Computed values

[r2SCAN] Co2 P2 Zr1, (100)-oriented film, about 7 Å thick (on the ordered crystal's own axes), with Mn for the outermost Co: magnetic moment = 0.73 μB/atom
[r²SCAN+SOC] AlB2-type ScB2, Sr_{Sc}, 1 in 8: substitution energy E_sub = 4.85 eV
[LDA] Pt1 Pu2 (space group Pnma): density of states N(E) averaged over approximately E_F ± 0.4 eV = 3.333 states/eV per atom, electron spin polarization in an energy window around E_F = 76.15 %, maximum local spin moment = 4.896 μ_B
[SevenNet-0 (machine-learned potential)] Ge1 S3 Sc4 (space group I4/mmm): G_VRH = 31.33 GPa, Young's modulus E in the Hill approximation = 83.72 GPa, elastic stiffness c11 = 164.9 GPa, elastic stiffness c12 = 43.94 GPa, elastic stiffness c13 = 45.23 GPa, elastic stiffness c33 = 167.0 GPa
[LDA] Cu1 La2 Ni1 O6 (space group R-3), (11-20) surface, 10.9 Å film: density of states N(E) averaged over approximately E_F ± 0.2 eV = 0.384 states/eV per atom
[BLYP] antifluorite Mg2Ge (space group Fm-3m), Ga_{Mg}, 1 in 32 (remark: doubtful): total spin moment m_s of the cell = 0.421 μ_B, maximum local spin moment = 0.050 μ_B
[PBEsol] Ge1 K1 Te3 (space group P-1), Sr_{K}, 1 in 6: calculated width of the largest electronic gap close to E_F = 0.451 eV, calculated gap between the highest occupied and lowest unoccupied levels = 0.000 eV
[r²SCAN+SOC] C4 Si1 Ta1 Ti6 (space group P-6m2), Nb_{Ta}, 1 in 4: density of states N(E) averaged over approximately E_F ± 0.4 eV = 0.441 states/eV per atom